Computed values

U$_{2}$Co$_{2}$In (space group P4/mbm), (100) surface, 3.7 Å film / r2SCAN meta-GGA / DOS within ~0.2 eV of E$_{F}$: 1.525 states/eV per atom